Simulation summary

Q: What does derived from HSE06, and from the study of a defect (r²SCAN, against HSE06's band edges, with one trapped carrier's self-interaction removed) give for a Na_Cd center in monoclinic PbCd3Si2O9 (P21/c)?
A: The distance of the dopant's acceptor level from the nearer band edge is 1.04 eV.

Task: estimate the derived from HSE06, and from the study of a defect (r²SCAN+rVV10, against HSE06's band edges, with one trapped carrier's self-interaction removed) result for a Li_Zn center in orthorhombic CdZn2O3 (Cmc21).
Answer: distance of the dopant's acceptor level from the nearer band edge 0.18 eV

Task: estimate the derived from HSE06, and from the study of a defect (r²SCAN+rVV10, against HSE06's band edges, with one trapped carrier's self-interaction removed) result for Na on Cd's site in Cd4ZnS5 (R3m).
Answer: distance of the dopant's acceptor level from the nearer band edge 0.49 eV

Task: estimate the derived from HSE06, and from the study of a defect (r²SCAN, against HSE06's band edges, with one trapped carrier's self-interaction removed) result for a Ge_As center in monoclinic LaAsN2 (P21/c).
Answer: distance of the dopant's acceptor level from the nearer band edge 0.71 eV

Task: estimate the derived from HSE06, and from the study of a defect (r²SCAN+rVV10, against HSE06's band edges, with one trapped carrier's self-interaction removed) result for a Ge_As center in triclinic Bi7As9O24 (P1).
Answer: distance of the dopant's acceptor level from the nearer band edge 1.55 eV

Task: estimate the derived from HSE06, and from the study of a defect (r²SCAN+rVV10, against HSE06's band edges) result for a P_S center in antifluorite potassium sulfide.
Answer: distance of the dopant's acceptor level from the nearer band edge 1.03 eV

Q: What does derived from HSE06, and from the study of a defect (r²SCAN, against HSE06's band edges) give for a Be_Al center in tetragonal InGaAl2N4 (I-4)?
A: The distance of the dopant's acceptor level from the nearer band edge is 1.02 eV.

Q: What does derived from HSE06, and from the study of a defect (r²SCAN+rVV10, against HSE06's band edges, with one trapped carrier's self-interaction removed) give for a Li_Zn center in ordered inverse spinel zinc orthostannate (P4122)?
A: The distance of the dopant's acceptor level from the nearer band edge is 0.88 eV.

Task: estimate the derived from HSE06, and from the study of a defect (r²SCAN, against HSE06's band edges, with one trapped carrier's self-interaction removed) result for Sr on Ac's site in Ac3VO7 (P63).
Answer: distance of the dopant's acceptor level from the nearer band edge 1.14 eV

Q: What does derived from HSE06, and from the study of a defect (r²SCAN+rVV10, against HSE06's band edges) give for a Ga_Ge center in triclinic Cu2Zn2Ge3I12 (P-1)?
A: The distance of the dopant's acceptor level from the nearer band edge is 1.01 eV.

Q: What does derived from HSE06, and from the study of a defect (r²SCAN+rVV10, against HSE06's band edges) give for Li on Zn's site in Zn2SbI (I-42d)?
A: The distance of the dopant's acceptor level from the nearer band edge is 0.68 eV.

Q: What does derived from HSE06, and from the study of a defect (r²SCAN, against HSE06's band edges, with one trapped carrier's self-interaction removed) give for a Li_Zn center in tetragonal Zn2PI (I-42d)?
A: The distance of the dopant's acceptor level from the nearer band edge is 0.75 eV.

Task: estimate the derived from HSE06, and from the study of a defect (r²SCAN, against HSE06's band edges) result for a Zn_In center in rhombohedral In6WO12 (R-3).
Answer: distance of the dopant's acceptor level from the nearer band edge 1.26 eV

Task: estimate the derived from HSE06, and from the study of a defect (r²SCAN, against HSE06's band edges, with one trapped carrier's self-interaction removed) result for Li on Zn's site in MgZn3O4 (Pmn21).
Answer: distance of the dopant's acceptor level from the nearer band edge 0.76 eV

Task: estimate the derived from HSE06, and from the study of a defect (r²SCAN+rVV10, against HSE06's band edges, with one trapped carrier's self-interaction removed) result for a Li_Mg center in monoclinic Mg2CdTe3 (Cc).
Answer: distance of the dopant's acceptor level from the nearer band edge 0.51 eV

Q: What does derived from HSE06, and from the study of a defect (r²SCAN, against HSE06's band edges, with one trapped carrier's self-interaction removed) give for a Li_Mg center in cubic Mg3B2N4 (I213)?
A: The distance of the dopant's acceptor level from the nearer band edge is 1.86 eV.

Task: estimate the derived from HSE06, and from the study of a defect (r²SCAN+rVV10, against HSE06's band edges, with one trapped carrier's self-interaction removed) result for a Be_Al center in orthorhombic AlSBr (Pmmn).
Answer: distance of the dopant's acceptor level from the nearer band edge 1.01 eV

Q: What does derived from HSE06, and from the study of a defect (r²SCAN+rVV10, against HSE06's band edges, with one trapped carrier's self-interaction removed) give for Zn on In's site in InOF (Pmmn)?
A: The distance of the dopant's acceptor level from the nearer band edge is 1.42 eV.

Q: What does derived from HSE06, and from the study of a defect (r²SCAN, against HSE06's band edges, with one trapped carrier's self-interaction removed) give for a Li_Zn center in orthorhombic Mg2CdZn7Te2O16 (C2221)?
A: The distance of the dopant's acceptor level from the nearer band edge is 1.06 eV.

Task: estimate the derived from HSE06, and from the study of a defect (r²SCAN, against HSE06's band edges) result for a Ge_As center in orthorhombic BiAsO3 (Pna21).
Answer: distance of the dopant's acceptor level from the nearer band edge 2.01 eV

Task: estimate the derived from HSE06, and from the study of a defect (r²SCAN, against HSE06's band edges, with one trapped carrier's self-interaction removed) result for Li on Zn's site in MgZn4TeO8 (P43212).
Answer: distance of the dopant's acceptor level from the nearer band edge 1.08 eV

Q: What does derived from HSE06, and from the study of a defect (r²SCAN+rVV10, against HSE06's band edges, with one trapped carrier's self-interaction removed) give for a Li_Zn center in tetragonal Cu2Zn3Br8 (P-4)?
A: The distance of the dopant's acceptor level from the nearer band edge is 0.95 eV.

Task: estimate the derived from HSE06, and from the study of a defect (r²SCAN+rVV10, against HSE06's band edges, with one trapped carrier's self-interaction removed) result for an As_Se center in cubic tin(IV) selenite (Pa-3).
Answer: distance of the dopant's acceptor level from the nearer band edge 1.95 eV

Q: What does derived from HSE06, and from the study of a defect (r²SCAN, against HSE06's band edges) give for Sn on Sb's site in BiSbO3 (Pna21)?
A: The distance of the dopant's acceptor level from the nearer band edge is 1.52 eV.